RbNaPb2As2 (space group P3m1) by MACE-MPA-0 (machine-learned potential) → lowest q = 0 optical phonon frequency ν$_{opt}$ (minus sign if imaginary) 26.11 1/cm
hexagonal Ca$_2$Zn$_2$SiGe (space group #187) by PET-OMAD-S (machine-learned potential) → lowest q = 0 optical phonon frequency ν$_{opt}$ (minus sign if imaginary) 58.80 1/cm
rhombohedral Sr$_4$HgPb$_2$ (space group #166) by DFT-PBEsol → lowest q = 0 optical phonon frequency ν$_{opt}$ (minus sign if imaginary) 36.91 1/cm
MnIr4 (space group I4/m) by DFT-PBEsol (remark: not the ground state) → lowest q = 0 optical phonon frequency ν$_{opt}$ (minus sign if imaginary) 129.6 1/cm
monoclinic Ge$_4$SeTe$_3$ (space group #13) by PET-OMat-S (machine-learned potential) → lowest q = 0 optical phonon frequency ν$_{opt}$ (minus sign if imaginary) -87.59 1/cm
cubic CaMgAgGa (space group #216) by DFT-PBEsol → lowest q = 0 optical phonon frequency ν$_{opt}$ (minus sign if imaginary) 80.40 1/cm
rhombohedral YNi$_2$CuGa$_4$ (space group #166) by DFT-PBEsol → lowest q = 0 optical phonon frequency ν$_{opt}$ (minus sign if imaginary) 81.80 1/cm
orthorhombic PtSbSe (space group #31) by MACE-MPA-0 (machine-learned potential) → lowest q = 0 optical phonon frequency ν$_{opt}$ (minus sign if imaginary) 56.14 1/cm